Calculations on Pt2NiRb2S4 [Fmmm, no. 69] with r²SCAN+rVV10 shifted to the HSE06 gap yield a theoretical E_onset − E_g of 0.10 eV, a threshold energy for direct absorption of 10 per micrometer of 3.32 eV, a linear absorption coefficient (direct transitions, 589 nm) of 0.00 per μm and a η_max of an ideal 0.5 μm thick solar cell (direct transitions only) of 18.3 %.
With r²SCAN shifted to the HSE06 gap, we obtain for RuMgLi2O4 [P2/m, no. 10] a theoretical E_onset − E_g of 0.78 eV, a threshold energy for direct absorption of 10 per micrometer of 3.32 eV, a linear absorption coefficient (direct transitions, 589 nm) of 0.00 per μm and a η_max of an ideal 0.5 μm thick solar cell (direct transitions only) of 8.5 %.
With r²SCAN shifted to the HSE06 gap, we obtain for Na4PdIn3O8 [C2/m] a theoretical E_onset − E_g of 0.06 eV, a threshold energy for direct absorption of 10 per micrometer of 2.57 eV, a linear absorption coefficient (direct transitions, 589 nm) of 0.00 per μm and a η_max of an ideal 0.5 μm thick solar cell (direct transitions only) of 15.6 %.
With r²SCAN+rVV10 shifted to the HSE06 gap, we obtain for Ga2MgTe4 [I422, no. 97] a theoretical E_onset − E_g of 0.43 eV, a threshold energy for direct absorption of 10 per micrometer of 1.78 eV, a linear absorption coefficient (direct transitions, 589 nm) of 22 per μm and a η_max of an ideal 0.5 μm thick solar cell (direct transitions only) of 1.2 %.